With rev-vdW-DF2, we obtain for an ordered monolayer of the thiol C8H18S (R-SH → RS* + H*, R = octyl, H* on a surface anion) on bare m-WO3(001) surface (1.84 molecules per nm², 1 per cell) (remark: this kind of calculation missed its lab check; such tilts were far too large; protons moved, so the layer isn't quite the equation's product) a θ_tilt of the chains (vs surface normal) of 73 degrees.